Simulation summary

Q: What does HSE06 hybrid DFT give for tetragonal ordered Mn₃Si₀.₅Ge₀.₅C (No. 121) (+3% biaxial strain in (001), no Poisson relaxation) (remark: doubtful: it relaxed to a cell whose proportions differ from the given one's by over 8%)?
A: The electronic DOS in a window of about ±0.2 eV centered on the Fermi energy is 0.341 states/eV per atom, the near-EF spin polarization is -21.94 %, the highest spin magnetic moment among all atomic sites is 3.959 μB, the strain energy is 17.31 meV per atom and the avg. in-plane stress (+ = tension) is 6.078 GPa.